DFT results

Crystal, Symmetry, Theory, Remark, Result
trigonal AlGa₃SSeTe₂, #156, r²SCAN+rVV10, doubtful, electron effective mass m* 0.18 m_0
monoclinic HfS₂Se₂Sn, #6, PET-OMat-S+D3(BJ) (machine-learned potential), -, bulk modulus B0 36 GPa